Simulation summary

## Ba2AuGa7 (P-4m2)
DFT-r2SCAN results
width of the hyperbolic region: 0.00 eV
average interband contribution to Im(ε) in the 800–2500 nm range: 32